| formula | symmetry | method | result |
|---|---|---|---|
| cubic double perovskite barium magnesium tungstate | - | DFT (LDA) | mean electron mass 1.04 m_e |
| Sc2S3 | R-3 | MACE-MPA-0 (machine-learned potential) | volume 21.8 Å³/atom |